First-principles data

ScOBr [Pmmn], at 300 K by r2SCAN+rVV10 -> phonon frequency below which 50% of the heat is carried 111 cm-1, phonon frequency below which 90% of the heat is carried 419 cm-1
SrCaMgAsP [No. 36] by r2SCAN and r2SCAN+rVV10 (remark: signs depend on the cell's orientation) -> Pockels coefficient r33 1.75 pm/V, Pockels coefficient r23 -1.57 pm/V, Pockels coefficient r42 -1.17 pm/V, Pockels coefficient r13 -0.52 pm/V, Pockels coefficient r51 0.37 pm/V